Formula	Method	Remark	Standard half-cell reduction potential versus SHE [V]
the aqueous half-reaction [TiCl5(H2O)]⁻ + e⁻ ⇌ [TiCl5(H2O)]²⁻	ωB97M-V/C-PCM//B3LYP-D4 with no outer waters and a literature proton hydration energy	the same calculation in ωB97M-V/SMD missed its lab check	0.77